First-principles data

We ran r2SCAN+rVV10 shifted to the HSE06 gap on ZnGe2F6 (C2/c) and found that its long-wavelength refractive index is 1.57, its optical dielectric constant is 2.46, its index of refraction at 589 nm is 1.59, its long-wavelength refractive-index anisotropy is 0.023, its refractive-index anisotropy at 589 nm is 0.029 and its Abbe number is 34. We ran DFT (r2SCAN) on Na3MgRu2O6 (P-1) and found that its NN Ru–O separation is 2.01 Å, its NN Mg–O separation is 2.03 Å and its NN Na–O separation is 2.26 Å. We ran DFT (r2SCAN) on InGa₂ intermetallic (I4/mmm) (remark: elastically unstable) and found that its C11 is 60.3 GPa, its C12 is 53.5 GPa, its C13 is 42.4 GPa, its C33 is 63.3 GPa, its C44 is 3.8 GPa and its C66 is -2.8 GPa. We ran DFT (r2SCAN) on LaRhPdSn intermetallic (P6̄m2) and found that its interband ε2 at 3 eV is 8.5 and its interband ε2 at 5 eV is 7.9.